* Ag13Te (#63): r²SCAN+rVV10 volume 18 Å³/atom
* Y2Pt2O7 (Fd-3m): r2SCAN meta-GGA density 8.55 g/cm³, energy above competing phases -120 meV/atom, cohesive energy 5.84 eV/atom